We ran DFT-HSE06 on HfIr2Zn [Fm-3m] and found that its theoretical VBM–CBM gap is 0.00 eV.
We ran DFT-r2SCAN on the (11$\bar{2}$0) face of trigonal Hf$_2$VCN$_2$ [#156] (d$_{slab}$ = 6.3 Å) and found that its surface energy σ is 3.01 J/m2.
When As substituting for Sn in Nb6MoSn [Pm-3] (1 in 4) is calculated with DFT-r2SCAN, the a-axis lattice constant is 5.233 Å, the mean dopant-site bond length (CN = 12) is 2.892 Å and the ΔV$_{atom}$/V$_{atom}$ is -1.088 %.
We ran DFT-r2SCAN on monoclinic PbCd$_2$SeTe$_2$ [#8] and found that its volume per atom is 36.4 Å³ per atom.
We ran DFT (LDA) on neutral boron at an interstitial site ($\mathrm{B_{i}}$) in orthorhombic AgCu$_4$Al$_3$ [#51] (32-atom host supercell) and found that its DOS within ~0.4 eV of E$_F$ is 0.219 states/eV per atom.
We ran SCAN+rVV10 on trigonal Ba$_2$SrV$_3$O$_9$ [#164] (remark: doubtful: it includes the strain energy of another functional's geometry) and found that its heat of formation is -3.11 eV atom⁻¹.
We ran DFT (LDA) on the (0001) face of hexagonal CrAl$_3$ [#194] (d$_{slab}$ = 6.8 Å) and found that its workfunction is 4.60 eV.
When monoclinic Sn$_4$Ge$_2$PbSi [#8] is calculated with PET-OMat-S (machine-learned potential), the volume per atom is 32.0 Å³ per atom.
We ran r2SCAN+D3(BJ) on As substituting for Se (site 5 of 5) in Zr2Sn3S5Se5 [P3m1] (1 in 15) and found that its a-axis lattice constant is 3.743 Å, its lattice parameter c is 29.95 Å, its mean dopant-site bond length (CN = 3) is 2.686 Å and its ΔV$_{atom}$/V$_{atom}$ is -1.006 %.
We ran optB88-vdW on a manganese-for-phosphorus substitution (MnP) in orthorhombic AgCu$_2$PS$_4$ [#31] (substituted fraction x = 1/4) and found that its M$_{tot}$ per cell is 2 μB and its largest on-site spin moment is 2.023 μB.
We ran DFT-PBEsol on gold on a lattice site (AuSb) in A7 antimony (3.12% Au substitution) and found that its DOS within ~0.4 eV of E$_F$ is 0.358 states/eV per atom.
We ran DFT-HSE06 on a gallium-for-aluminum substitution (GaAl) in monoclinic In$_5$AlAs$_6$ [#5] (substituted fraction x = 1/4) and found that its theoretical width of the largest electronic gap close to E$_F$ is 0.720 eV and its theoretical electronic gap between occupied and empty levels is 0.720 eV.
When tetragonal GaGe$_2$Bi [#122] is calculated with PET-OMat-S (machine-learned potential), the bulk elastic modulus is 41 GPa.
When the (001) face of tetragonal V$_2$MoO$_6$ [#136] (d$_{slab}$ = 12.3 Å) is calculated with DFT-r2SCAN (remark: doubtful), the largest on-site spin moment is 1.336 μB.
When tetragonal ScCoBN [#129] is calculated with DFT-HSE06, the DOS within ~0.2 eV of E$_F$ is 0.146 states/eV per atom.
When monoclinic GaAl$_3$P$_2$Sb$_2$ [#8] is calculated with DFT-PBEsol, the heat of formation is -0.26 eV atom⁻¹.